At the RPBE on rescaled r2SCAN geometries level, a freestanding 1.78-nm-thick (111)-oriented thin film of osmium monosilicide in Pm-3m (21 atomic planes, top and bottom surfaces terminated by silicon) shows a density of states at the Fermi level of 0.253 states/(eV atom).
According to r2SCAN, the recoil ejection of H from the surface of initially clean Mo(110) surface with H at a coverage of 10.7 × 10¹⁴ cm⁻² (hydrogen at the very top of the slab, attached through 3 H–Mo bonds, recoiling perpendicularly outward, 0 K, 0.84 nm² cell) has a mean length of its H-Mo bonds to the surface (before the kick) of 1.99 Å, a Bader charge of the kicked H (before the kick) of -0.42 e and a mean Bader charge of the Mo bonded to it (before the kick) of 0.27 e.
According to DD-PBE0, a V_O filled by two H in amorphous Ga-Zn-O, Ga:Zn = 1:5 (remark: a learned potential made the glass; not checked against measurements) has a standard deviation over sites of the transition level (+2/0) of 0.33 eV and a standard deviation over sites of the transition level (+2/0, after any downhill hop at each charge) of 0.32 eV.
At the r2SCAN on r2SCAN+rVV10 geometries level, one Ar atom in amorphous Ga2O3 (at one cell's bottleneck, centred 2.05 Å from the nearest atom of the undisturbed glass, closest contact Ar to Ga 2.48 Å) (remark: not checked against measurements; a learned potential made the glass; bonds of the glass change; one of the path's saddles is unconfirmed, so the barrier may be too low; a lower path may be missing) shows a barrier to permeation (highest point of the easiest path through the glass, relative to the free gas) of 4.33 eV and a barrier to diffusion (highest point of the easiest path through the glass, relative to the lowest site) of 3.28 eV.
At the HSE06 at r2SCAN's lattice level, the (C_Al–Si_Al) defect complex in alpha-aluminium oxide in R-3c (charge +1, C3 symmetry, local vibrational mode: the only one, 2-fold degenerate) (remark: its lab check passed, but had no case like this) shows a harmonic wavenumber of 1156 cm-1.
According to r2SCAN+rVV10, the reaction AsH2C(CH3)3(g) + Cl* → AsHC(CH3)3* + HCl(g) (exchange with a surface group; the molecule's H atom bonds to the surface group's Cl atom, and the rest of the molecule stays on the surface) at a surface Ga atom on (110) face of GaP, otherwise bare (an adjacent phosphorus terminated by hydrogen, lateral cell area 1.25 nm²) has a change in the cell's outward dipole (after the step, with any gaseous product gone, from the surface before the step) of 0.34 e Å.
According to PBEsol ΔSCF on HSE06 geometries, a Hf atom (bonded to 7 O at 2.06 to 2.23 Å; bonded to the added O; 2.3 Å into the amorphous HfO2 from the interface) at a Si dangling bond (backed by three Si) with added O (charge -1; 0.1 Å into the amorphous HfO2 from the interface) in a stack of Si(001)–HfO2 interface (remark: atoms' shifts narrowly missed their lab check; one small model of the interface; the frozen core made Hf's shifts 21% too large in test molecules) has a core-level Hf 4f binding-energy shift (relative to the mean line inside the amorphous HfO2 without the defect) of -0.43 eV, an initial-state part of the Hf 4f shift (relative to the mean line inside the amorphous HfO2 without the defect) of -0.22 eV and a final-state (screening) part of the Hf 4f shift (relative to the mean line inside the amorphous HfO2 without the defect) of -0.21 eV.
At the r2SCAN level, a Ga atom (bonded to 5 O; 3.24 Å from the defect) at an O vacancy (charge 0; the missing O was bonded to 3 In and 1 Zn; nearest metals In at 1.9 Å, In at 2.2 Å, Zn at 2.5 Å, In at 2.6 Å and Ga at 3.2 Å) in amorphous In-Ga-Zn-O (In:Ga:Zn = 4:1:1) (remark: such values missed their lab check; a learned potential made the glass) shows a quadrupole coupling C_Q of ⁷¹Ga of -17.0 MHz and a field-gradient asymmetry η of 0.86.